First-principles data

crystal	symmetry	method	calculated minimum direct energy gap [eV]
CsGa₂RuO₆	Cmcm	hybrid DFT (HSE06)	2.47